Computed values

1. monoclinic BaAlSiN3 in P2_1, #4: MS-B86bl formation energy -1.11 eV per atom
2. V2PdCuS4 in P-3m1: r²SCAN density 5.214 g/cm3, avg. NN distance r_NN 2.247 Å, lattice parameter a 3.166 Å, lattice parameter c 14.68 Å, ⟨d⟩ from the Cu site to its 2 NNs 2.152 Å
3. K2BaTa2O7 in I4/mmm: r²SCAN (remark: doubtful: two programs disagree under PBEsol) static dielectric constant 39.5
4. hexagonal NaCaLuH6 in P-6, #174, -1.5% biaxial strain in the (0001) plane, other dimensions held: r²SCAN (remark: without LO-TO splitting) ω_max(Γ) 1287 cm-1
5. Mg2NiAu3 in R-3m: EAM (force field) stiffness matrix element C44 32.06 GPa, ν_VRH 0.357, polycrystalline P-wave velocity 3.819 km/s, polycrystalline transverse sound velocity 1.800 km/s, θ_D^el 231.5 K
6. tetragonal Pd3Au in I4/mmm, #139, -2.25% biaxial strain in the (100) plane: PBEsol+DMFT maximum dynamically screened moment of a d shell in the paramagnetic state 0.106 μ_B, highest instantaneous on-site magnetic moment of the d electrons 0.691 μ_B, quasiparticle mass enhancement factor m*/m_b 1.191
7. monoclinic Ba2SeSI2 in C2, #5: BEEF-vdW mixing energy relative to BaSI and BaSeI in the C2/m structure 9.027 meV atom⁻¹
8. monoclinic MoW5 in C2/m, #12: PET-OMat-S (machine-learned potential) formation energy 0.00 eV per atom
9. tetragonal Ti2Ir2BiSb in P-4m2, #115: HSE06 cell volume per atom 19.6 Å3/atom
10. hexagonal Rb2CdZnP2 in P-6m2, #187: r²SCAN calculated minimum direct band gap 0.464 eV
11. rhombohedral Sc4Au3Tl in R-3m, #166, at 3 GPa: MACE-MPA-0 (machine-learned potential) lowest zone-centre optic mode frequency (negative when imaginary) 24.70 cm-1
12. triclinic VTaGe4 in P-1, #2: HSE06 calculated electronic band gap 0.00 eV
13. tetragonal Zr4PdZn in P4/mmm, #123: HSE06 K_0 113 GPa
14. orthorhombic HfCuIn in Immm, #71: PBEsol cell volume per atom 17.9 Å3/atom
15. Cd4SSe2Te in R3m: r2SCAN+SOC formation energy -0.70 eV per atom
16. trigonal CrNiSe2 in P-31m, #162: PBEsol+DMFT (remark: not the ground state) maximum dynamically screened moment of a d shell in the paramagnetic state 3.352 μ_B, highest instantaneous on-site magnetic moment of the d electrons 3.583 μ_B